{"formula": "freestanding (011)-oriented HfO₂ thin film 8 cation layers thick, cut from the ferroelectric orthorhombic Pca2_1 phase", "case": "polar axis ∥ c, 1 (3 O → 2 N)/37 Å² per face", "xc": "one-shot HSE06 on r2SCAN+rVV10 orbitals and geometries", "remark": "not checked against measurements; includes the effect of the field from its faces' net charge; rough, as the bare film leaves this phase", "energy to replace 3 O of the bare film with 2 N, using NH₃ and producing H₂O (negative if favored) [eV]": 4.803}
{"formula": "freestanding (001)-oriented Hf₀.₅Zr₀.₅O₂ thin film 6 cation layers thick, cut from the ferroelectric orthorhombic Pca2_1 phase", "case": "polar c axis, layer-by-layer Hf/Zr ordering, NH₂⁻ and H⁺ adsorbed on the positive and negative faces respectively, each at 1 per 26 Å²", "xc": "one-shot HSE06 on r2SCAN+rVV10 orbitals and geometries", "remark": "not checked against measurements; rough, as the bare film leaves this phase", "E_ads per charge pair put on the faces of the bare film by taking up NH₃ (negative if favourable) [eV]": -0.154}